Simulation summary

* ThIr2 (space group Fd-3m, no. 227): PBEsol density of states within about 0.2 eV of the Fermi level 0.962 states/eV per atom, shear modulus (Hill average) 86.37 GPa, Young's modulus (Hill average) 229.8 GPa, elastic constant C11 308.0 GPa, elastic constant C12 184.0 GPa, elastic constant C44 107.9 GPa